Computed values

Task: estimate the DFT-HSE06 result for a pair made of silicon-site phosphorus and silicon-site beryllium (PSi–BeSi) in 4H-SiC (ground-state configuration in each charge state) (remark: not checked against measurements).
Answer: Fermi level above EV at which the stable charge state changes between 0 and -1, for a hydrostatic volume change of -1.5% 0.764 eV, Fermi level above EV at which the stable charge state changes between 0 and -1, for a hydrostatic volume change of +1.5% 0.794 eV, Fermi level above EV at which the stable charge state changes between 0 and -1, with -2% biaxial strain in the (001) plane 0.715 eV, Fermi level above EV at which the stable charge state changes between 0 and -1, with +2% biaxial strain in the (001) plane 0.722 eV, CTL (0/-1) from the valence band edge at -1% strain, [100] uniaxial loading, most favourable orientation 0.724 eV and CTL (0/-1) from the valence band edge at +1% strain, [100] uniaxial loading, most favourable orientation 0.755 eV

Task: estimate the PBEsol ΔSCF on r2SCAN+rVV10 geometries result for a Si atom (in C4H13N2Si; bonded to H and 2 N, and to O of the surface) of the adsorbed product of the step SiH(NMe2)3 → SiH(NMe2)2* + NMe2* on clean monoclinic HfO2(-111) surface (surface concentration Γ = 0.76 nm⁻²) (remark: its lab check passed, but had no case like this; the product may have lower forms).
Answer: BE(Si 2p3/2) relative to E_vac of the surface prior to adsorption (single-line experimental calibration) 107.40 eV